First-principles data

formula, symmetry, functional, hole mass (harmonic mean over directions) [m_e]
Mg4ZrTi3O12, "P-1, no. 2", DFT-r2SCAN, 0.810